Calculated properties

filled skutterudite Co$_4$SnSb$_{12}$ was studied in PBEsol+DMFT at 600 K with a fixed double counting, where its share of the density of states projected onto magnetic ions at the poorer gap edge in dynamical mean-field theory (0 if there is no gap or a wide band sets it) equals 0.00 %.